Simulation summary

crystal & system & method & remark & ¹⁷O quadrupolar coupling constant C_Q [MHz] \\
\hline
low-density a-InGaZnO4 (ρ = 5.24 g/cm³) & O atom (bonded to 1 In and 2 Ga; 2.91 Å from the defect) at interstitial H (charge -1; as H on metal; nearest metals Ga at 1.6 Å, Zn at 1.7 Å, In at 3.3 Å, Ga at 3.4 Å and In at 3.4 Å) & LAK on r²SCAN geometries & such values missed their lab check; a learned potential made the glass; usually not the lowest form at this charge & 4.54 \\